Simulation summary

formula & case & theory & remark & result \\
\hline
amorphous-phase HfO$_{2}$, θ(F) = 6.7 nm⁻² & ligand transfer F* + Al(C2H5)3 → C2H5* + AlF(C2H5)2, which hands C2H5 to a top Hf atom (originally bonded to 5 F and 1 O), periodic surface cell, 1.19 nm² in area & rev-vdW-DF2//r2SCAN+rVV10 & r2SCAN+rVV10 missed its lab check on barriers; a higher saddle may lie on the way; a lower path may exist; a more strongly bound state lies off this path; one patch of a glass that a learned potential made; the barrier may be largely the molecule's release from another site; the surface is metastable, as it has a lower form & E$_{a}$,overall (largest rise from any state to a later one, incl. desorption) 1.57 eV \\
N outdiffusion at Ru(10-15) (stepped surface) & 10 N adatoms per cell (9.9 per nm²), the least tightly bound one going from its lowest-energy absorbed state 2.15–4.3 Å deep to the lowest-energy one up to 2.15 Å deep, the rest staying on the surface & rev-vdW-DF2 & not checked against measurements & E$_{a}$ (overall, without ZPE) 1.07 eV; ZPE correction to the activation energy 0 eV; frequency prefactor evaluated at 300 °C 6e+12 s⁻¹ \\
TiN(111) where the next N layer is entirely NH & reaction N-H* + Ti(OiPr)4 → N-Ti(OiPr)3* + iPrOH (first ligand exchange), slab model with a 0.93 nm² lateral cell & r2SCAN+rVV10 & this method missed its lab check on barriers; a higher saddle may lie on the way; the path ends above the lowest product, and the step's own rise may be far lower & E$_{a}$,overall incl. desorption (largest energy increase from any state to a later one) 0.98 eV \\
monoclinic ZrO$_{2}$(001) hydroxylated to 7.5 bridging OH/nm² & reaction O-H* + Ti(NMe2)4 → O-Ti(NMe2)3* + HNMe2 (first ligand exchange), simulation box cross-sectional area: 1.07 nm2 & RPBE//r2SCAN+rVV10 & r2SCAN+rVV10 missed its lab check on barriers; no saddle was found; the barrier from the intact adsorbed state is unknown; the path ends above the lowest product, and the step's own rise may be far lower & overall ΔE‡ including the desorption step (greatest rise from any state to any that follows it) 1.57 eV \\
β-Si3N4(0001) with 6.0 NH2 and 6.0 NH per nm² & etch step (*N)2(*NH)Si(NH2) + HF(g) + H2O(g) → (*N)2SiF(NH2)···*NH2 + H2O(g) (HF adding across the Si-N back bond (to *NH), with H2O as the proton's relay), 1.50 nm² cell & r2SCAN+rVV10 & this method missed its lab check on barriers; a better way to the gas may need less; a lower path may exist & E$_{a}$,overall (largest rise from any state to a later one, incl. desorption) 2.00 eV \\
F out-diffusion at the Si/Ti-terminated Ti$_{5}$Si$_{3}$(0001) surface & 5 F adatoms per cell (10.4 nm⁻²), the most weakly bound one resurfacing from its preferred site at most 2.15 Å deep to its preferred surface site while the rest remain adsorbed & r2SCAN+rVV10 on rescaled rev-vdW-DF2 geometries & not checked against measurements; the slab may have a lower magnetic state & E$_{a}$ (overall, without ZPE) 2.57 eV \\
Si(100)-(2×1):H with one H per dimer atom & etch step (*Si)2(*SiH)Si• + F2(g) → (*Si)2(*SiH)SiF + F(g) (the dangling bond taking F from F2), simulation box with 1.18 nm² in-plane area & HSE06-D3(BJ)//r2SCAN+rVV10 & this method missed its lab check on barriers; no saddle was found; other bonds change too; semilocal DFT tends to lower or remove radicals' barriers & effective activation energy E$_{a}$,eff (largest rise from any state to any subsequent state, desorption included) 3.82 eV \\